First-principles data

Calculations on a Sr–Si defect pair (Sr_Hf–Si_Hf) in monoclinic HfO2 (P21/c) with PBE0 (remark: the host may rearrange around Si_Hf–Sr_Hf(0); the host may rearrange around Sr_Hf(0)) yield a binding energy (positive if they attract) (Si_Hf(0) + Sr_Hf(0) → Si_Hf–Sr_Hf(0)) of 1.83 eV.